First-principles data

CdSe (F-43m) (lattice parameters set to CdS values) was studied in GGA-PBEsol (remark: without LO-TO splitting), where its highest phonon wavenumber at q = 0 (without LO–TO splitting) equals 210 1/cm. Experiment gives unstrained CdSe (zincblende, F-43m) a zone-centre TO phonon of 169 cm⁻¹ (300 K).
Within AM05, Al3P2As (Imm2) (uniaxial [001] strain of -1%) is found to have a calculated energy band gap of 1.38 eV.